Computed values

Formula; Symmetry; Functional; Total magnetic moment per atom [Bohr magnetons per atom]
SrAmTiO4; I4mm; r2SCAN+U; 0.00
rhombohedral NaTl2VBr6; R-3; r2SCAN+U+rVV10; 0.20